First-principles data

CeCu2S4Tl2 (C2/m) by r2SCAN => electron mass (along b) 8.0 m_e
Cl4I2K2Ti (I4/mmm) by r2SCAN+rVV10 => electron mass (in the ab plane) 4.8 m_e, electron mass (along c) 1.6 m_e
C20H14N2O8 (P-1) by r2SCAN+rVV10 => electron mass (at 2° from a) 5.0 m_e, electron mass (at 8° from c) 16 m_e
C12H9BrN2 (P-1) by r2SCAN+rVV10 => electron mass (at 16° from c) 0.82 m_e, electron mass (at 16° from the normal to the ac plane) 3.8 m_e